Simulation summary

Hf$_{3}$RhCu$_{2}$, thin (110)-oriented layer, about 9 Å thick ({110} on the underlying cubic axes), with Au for the outermost Cu
functional: HSE03
vacuum work function: 4.1 eV

ZrGaSe [P4/nmm], (100) surface, 3.7 Å film
functional: DFT-r2SCAN
vacuum work function: 4.6 eV

tetragonal La$_{3}$Si$_{2}$C$_{2}$ (100) [I4/mmm, #139], 7.6 Å film
functional: DFT (LDA)
vacuum work function: 3.1 eV

trigonal Ta$_{4}$Al$_{2}$CN (11$\bar{2}$0) [P$\bar{3}$m1, #164], 6.0 Å film
functional: HISS
vacuum work function: 3.8 eV